Simulation summary

molybdenum monocarbide (space group P-6m2), vacancy-mediated migration of Os, on the C sublattice, in a pair with one C vacancy by RPBE on r2SCAN geometries (remark: the same calculation in r2SCAN missed its lab check) → extrinsic diffusion activation energy (fixed vacancy concentration) 1.65 eV
tungsten carbide (space group P-6m2), Sb-on-W substitution (Sb_W), chemical potentials bounded by the elemental phases or spontaneous vacancy formation, competing compounds not considered by DFT-r2SCAN (remark: not checked against measurements) → defect formation energy of dissolved Sb, W-rich chemical potentials, bulk Sb reference 6.38 eV, defect formation energy of dissolved Sb, C-rich chemical potentials, bulk Sb reference 5.92 eV
the aqueous cleavage of the Si-N bond of SiF3-N(SiH3)2 (a cluster model of silicon nitride) by water, 1 further explicit water, in pure water, associative path by DLPNO-CCSD(T)/CBS//B3LYP-D4 plus ωB97M-V/SMD solvation (remark: this method missed its lab check; the change with temperature is unreliable; ωB97M-V's Si-N barriers are far below those from measured etch rates) → log10(k_Eyring/s⁻¹) per bond at 80 °C in pure water 0.0, log10(k_Eyring/s⁻¹) per bond at 160 °C in pure water 0.8
Ir interstitial in a-Sc2O3, q = 0 e, averaged over the simulation cells by DFT-r2SCAN (remark: a learned potential made the glass) → Q_Bader(Ir) at the initial minimum of the migration path -0.06 e, total magnetic moment in the initial state of migration 1 Bohr magnetons, Ir nearest-neighbor distance before migration 1.98 angstrom, glass strain energy at the initial minimum of the migration path 1.57 eV
gas-phase dissociative electron attachment e⁻ + Hf(NH2)3(NMe2) → Hf(NH2)3⁻ + NMe2 by CCSD(T)//ωB97X-D3(BJ) (remark: not checked against measurements) → minimum energy thermochemically required for the reaction at 0 K 3.66 eV
AsH3 adsorbed on amorphous Al2O3 with 7.2 F per nm², coverage 0.90 per nm², intact by HSE06-D3//r2SCAN+rVV10 (remark: not checked against measurements; one small patch, and a learned potential made the glass; the surface is metastable, as it has a lower form) → E_slab+ads − E_slab − E_ads,free -0.82 eV
Q³ α-cristobalite SiO2(101) surface (4.9 SiOH nm⁻²), band of the Si-O stretch of O bonded to Si and Sn (mixed with the Sn-O stretch of O bonded to Si and Sn; one mode per cell) at the reacting site after the step O-SiMe3* + Sn(NMe2)4 → O-Sn(NMe2)3* + SiMe3(NMe2) (earlier: SiMe3(NMe2) binds at O-H and loses NMe2 as HNMe2), cell area 1.6 nm² by DFT-PBEsol (remark: not checked against measurements; the product may have lower forms) → IIR per cell (E ⊥ surface) 210 km/mol
monoclinic HfO2 (space group P21/c), interstitial Ag, charge +2, spin 1/2, about Ci symmetry, nucleus: Hf with 7 O at 2.04 to 2.22 Å, 2.99 Å from the atom with the most spin, mean of 2 alike by DFT-HSE06 (remark: hardly checked against measurements for such a metal; the isotropic part lacks core polarization) → Hf-177 isotropic HFCC -5.93 MHz, dipolar ¹⁷⁷Hf hyperfine coupling constant T (A∥ = a_iso + 2T) -0.27 MHz